First-principles data

r²SCAN+rVV10 run on aniline adsorbed on Si(100)-(2×1), with one Cl on each dimer atom, coverage 0.85 per nm², intact finished: nearest nonbonded approach of adsorbate C to surface Cl = 3.35 angstrom